First-principles data

With transition-state theory on HSE06-D3(BJ)//r²SCAN+rVV10, we obtain for the reaction O-H* + RuCp2 → O-Ru(C5H5)* + CpH (RuCp2 = bis(cyclopentadienyl)ruthenium) on non-crystalline TiO₂ with 4.1 surface OH groups per square nanometer (surface cell area 1.46 nm², p = 10 Pa) (remark: r2SCAN+rVV10 missed its lab check on sticking probabilities; one patch of a glass that a learned potential made) a log10 of the net rate per site in s⁻¹, ignoring competing reactions (150 °C) of -10.0, a log10 of the net rate per site in s⁻¹, ignoring competing reactions (250 °C) of -7.2, a log10 of the net rate per site in s⁻¹, ignoring competing reactions (350 °C) of -6.0 and a log10 of the net rate per site in s⁻¹, ignoring competing reactions (450 °C) of -5.3.

With LAK on r²SCAN geometries, we obtain for an H atom (neighbours Zn at 1.81 Å (which has 4 O), In at 1.89 Å (4 O); nearest O at 2.38 and 2.52 Å) at interstitial H (charge -1; as H on metal; nearest metals Zn at 1.8 Å, In at 1.9 Å, Ga at 2.9 Å, Zn at 3.1 Å and In at 3.1 Å) in amorphous In-Ga-Zn-O (In:Ga:Zn = 3:2:1) (remark: such values missed their lab check, which had only other elements; a learned potential made the glass; usually not the lowest form at this charge) a quadrupole coupling C_Q of ²H of 0.064 MHz and a field-gradient asymmetry η of 0.03.

Calculations on a Cl atom (bonded to Zr, and to Si of the surface) of intact adsorbed ZrCl4 on bare NiSi(010), in the setting Pnma, whose b is the shortest axis (coverage 0.89 per nm²) with r²SCAN on r²SCAN+rVV10 geometries (remark: the thin slab distorts; the surface is metastable, as it has a lower form; a bond of the surface opens) yield a Bader charge of Cl (ground state) of -0.73 e, a Bader charge of Cl (with the core hole, counting its charge) of -0.10 e and an adsorbate's gain of Bader electrons with the core hole (which overstates the charge transfer) of 0.52.

With transition-state theory on RPBE with r²SCAN+rVV10's prefactor, we obtain for an isolated Ru adatom on two pseudomorphic Pt layers grown on Ru(0001) (remark: not checked against measurements; the adatom is metastable, as it's lower once it enters or rearranges the surface; the added element's arrangement is assumed) a rate per path of hopping in the easiest direction (25 °C) of 4.2e+09 s⁻¹, a rate per path of hopping in the easiest direction (100 °C) of 1.5e+10 s⁻¹ and a rate per path of hopping in the easiest direction (250 °C) of 6.5e+10 s⁻¹.